[r2SCAN meta-GGA] ZrWAlC [P-6m2, hexagonal]: formation energy = -0.4 eV per atom